Simulation summary

NiHCl4 (P-1) by r²SCAN+U+rVV10 -> m*_e (∥ layers) 10 mₑ, electron effective mass for density of states calculations 10 mₑ, conduction band effective density of states N_c at 300 K 8.3e+20 per cm³, CB1–CB2 separation within the CBM spin channel 0.00 eV, hole mass 4.9 mₑ, in-plane effective mass of holes 4.0 mₑ
C₂H₃AgN₆O₂ (P2₁/c) by r²SCAN+rVV10 -> m*_e (∥ layers) 3.8 mₑ, electron effective mass for density of states calculations 3.3 mₑ, conduction band effective density of states N_c at 300 K 1.5e+20 per cm³, E_CB2 − E_CB1 0.08 eV, hole mass 12 mₑ, in-plane effective mass of holes 8.7 mₑ
CdSnBrCl₃ (Cmcm) by r²SCAN+rVV10 -> m*_e (∥ layers) 0.38 mₑ, electron effective mass for density of states calculations 1.9 mₑ, conduction band effective density of states N_c at 300 K 6.5e+19 per cm³, E_CB2 − E_CB1 0.46 eV, hole mass 1.0 mₑ, in-plane effective mass of holes 0.77 mₑ
Bi₂InS₄I (C2/m) by r²SCAN+rVV10 -> m*_e (∥ layers) 0.30 mₑ, electron effective mass for density of states calculations 0.63 mₑ, conduction band effective density of states N_c at 300 K 1.3e+19 per cm³, E_CB2 − E_CB1 0.48 eV, hole mass 1.2 mₑ, in-plane effective mass of holes 0.87 mₑ
SnSe₅ (C2/m) by r²SCAN+rVV10 -> m*_e (∥ layers) 0.27 mₑ, electron effective mass for density of states calculations 0.51 mₑ, conduction band effective density of states N_c at 300 K 9e+18 per cm³, E_CB2 − E_CB1 1.25 eV, hole mass 0.57 mₑ, in-plane effective mass of holes 0.50 mₑ
Tl₂FeSnF₆ (Pmmn) by r²SCAN+U -> m*_e (∥ layers) 0.62 mₑ, electron effective mass for density of states calculations 2.3 mₑ, conduction band effective density of states N_c at 300 K 9e+19 per cm³, CB1–CB2 separation within the CBM spin channel 0.18 eV, valence band DOS mass 24 mₑ, effective valence band density of states (300 K) 3e+21 per cm³
Tl₂SeO₃ (C2/m) by r²SCAN+rVV10 -> m*_e (∥ layers) 0.52 mₑ, electron effective mass for density of states calculations 0.99 mₑ, conduction band effective density of states N_c at 300 K 2.5e+19 per cm³, E_CB2 − E_CB1 0.17 eV, hole mass 1.5 mₑ, in-plane effective mass of holes 1.3 mₑ
C₁₂H₁₂AgN₃O₅ (P1̄) by r²SCAN+rVV10 -> m*_e (∥ layers) 12 mₑ, electron effective mass for density of states calculations 5.5 mₑ, conduction band effective density of states N_c at 300 K 3.3e+20 per cm³, E_CB2 − E_CB1 0.11 eV, valence band DOS mass 16 mₑ, effective valence band density of states (300 K) 1.6e+21 per cm³
In₂AlSbSe₆ (C2/c) by r²SCAN+rVV10 -> m*_e (∥ layers) 0.32 mₑ, electron effective mass for density of states calculations 0.97 mₑ, conduction band effective density of states N_c at 300 K 2.4e+19 per cm³, E_CB2 − E_CB1 0.39 eV, hole mass 1.3 mₑ, in-plane effective mass of holes 1.3 mₑ
CrP5O15 (P21/m) by r²SCAN+U+rVV10 -> m*_e (∥ layers) 12 mₑ, electron effective mass for density of states calculations 6.8 mₑ, conduction band effective density of states N_c at 300 K 4.5e+20 per cm³, CB1–CB2 separation within the CBM spin channel 0.18 eV, spin splitting between the conduction band edges 0.00 eV, hole mass 8.4 mₑ
C₃₀H₂₂Co₂N₄O₁₀ (P1̄) by r²SCAN+rVV10 -> m*_e (∥ layers) 1.5 mₑ, electron effective mass for density of states calculations 2.4 mₑ, conduction band effective density of states N_c at 300 K 9.6e+19 per cm³, CB1–CB2 separation within the CBM spin channel 0.34 eV, spin splitting between the conduction band edges 0.13 eV, valence band DOS mass 13 mₑ
IrAt3 (C2/m) by r²SCAN+rVV10 -> m*_e (∥ layers) 0.98 mₑ, electron effective mass for density of states calculations 1.1 mₑ, conduction band effective density of states N_c at 300 K 3.1e+19 per cm³, E_CB2 − E_CB1 0.17 eV, hole mass 1.9 mₑ, in-plane effective mass of holes 1.9 mₑ
MgSc₂Br₆ (C2/m) by r²SCAN+rVV10 -> m*_e (∥ layers) 1.9 mₑ, electron effective mass for density of states calculations 8.4 mₑ, conduction band effective density of states N_c at 300 K 6.1e+20 per cm³, CB1–CB2 separation within the CBM spin channel 0.10 eV, hole mass 3.1 mₑ, in-plane effective mass of holes 3.6 mₑ
SrCa₂Br₆ (C2/m) by r²SCAN+rVV10 -> m*_e (∥ layers) 0.74 mₑ, electron effective mass for density of states calculations 1.4 mₑ, conduction band effective density of states N_c at 300 K 4.1e+19 per cm³, E_CB2 − E_CB1 0.23 eV, hole mass 1.2 mₑ, in-plane effective mass of holes 2.2 mₑ
Ta₃I₇ (Cmce) by r²SCAN+rVV10 -> m*_e (∥ layers) 3.3 mₑ, electron effective mass for density of states calculations 6.0 mₑ, conduction band effective density of states N_c at 300 K 3.7e+20 per cm³, E_CB2 − E_CB1 0.00 eV, hole mass 3.6 mₑ, in-plane effective mass of holes 3.7 mₑ
MgPu₂Br₆ (C2/m) by r²SCAN+rVV10 -> m*_e (∥ layers) 5.3 mₑ, electron effective mass for density of states calculations 6.6 mₑ, conduction band effective density of states N_c at 300 K 4.2e+20 per cm³, CB1–CB2 separation within the CBM spin channel 0.00 eV, spin splitting between the conduction band edges 1.04 eV, hole mass 18 mₑ
Na(H2)(SH) (Pmc21) by r²SCAN+rVV10 -> m*_e (∥ layers) 0.45 mₑ, electron effective mass for density of states calculations 1.1 mₑ, conduction band effective density of states N_c at 300 K 3e+19 per cm³, E_CB2 − E_CB1 1.42 eV, hole mass 1.5 mₑ, in-plane effective mass of holes 1.0 mₑ
LiYBr₄ (P2/m) by r²SCAN+rVV10 -> m*_e (∥ layers) 0.82 mₑ, electron effective mass for density of states calculations 2.0 mₑ, conduction band effective density of states N_c at 300 K 6.8e+19 per cm³, E_CB2 − E_CB1 1.40 eV, hole mass 1.7 mₑ, in-plane effective mass of holes 3.2 mₑ
AgC3O2N4H3 (P-1) by r²SCAN+rVV10 -> m*_e (∥ layers) 3.0 mₑ, electron effective mass for density of states calculations 3.5 mₑ, conduction band effective density of states N_c at 300 K 1.7e+20 per cm³, E_CB2 − E_CB1 0.26 eV, hole mass 16 mₑ, in-plane effective mass of holes 12 mₑ
TeSe₄ (Cc) by r²SCAN+rVV10 -> m*_e (∥ layers) 1.2 mₑ, electron effective mass for density of states calculations 3.1 mₑ, conduction band effective density of states N_c at 300 K 1.4e+20 per cm³, E_CB2 − E_CB1 0.21 eV, hole mass 0.88 mₑ, in-plane effective mass of holes 0.60 mₑ
Sb₃O₂F₅ (P2/c) by r²SCAN+rVV10 -> m*_e (∥ layers) 1.9 mₑ, electron effective mass for density of states calculations 1.9 mₑ, conduction band effective density of states N_c at 300 K 6.7e+19 per cm³, E_CB2 − E_CB1 0.32 eV, hole mass 11 mₑ, in-plane effective mass of holes 15 mₑ
WO(P₂O₇) (C2/m) by r²SCAN+rVV10 -> m*_e (∥ layers) 0.86 mₑ, electron effective mass for density of states calculations 3.1 mₑ, conduction band effective density of states N_c at 300 K 1.4e+20 per cm³, E_CB2 − E_CB1 0.01 eV, hole mass 8.0 mₑ, in-plane effective mass of holes 5.4 mₑ
NaYAt₄ (P2/m) by r²SCAN+rVV10 -> m*_e (∥ layers) 0.60 mₑ, electron effective mass for density of states calculations 3.3 mₑ, conduction band effective density of states N_c at 300 K 1.5e+20 per cm³, E_CB2 − E_CB1 1.05 eV, hole mass 1.1 mₑ, in-plane effective mass of holes 0.91 mₑ
V₃SI₃Br₄ (Cm) by r²SCAN+U+rVV10 -> m*_e (∥ layers) 5.6 mₑ, electron effective mass for density of states calculations 5.2 mₑ, conduction band effective density of states N_c at 300 K 3e+20 per cm³, CB1–CB2 separation within the CBM spin channel 0.07 eV, spin splitting between the conduction band edges 1.32 eV, hole mass 2.3 mₑ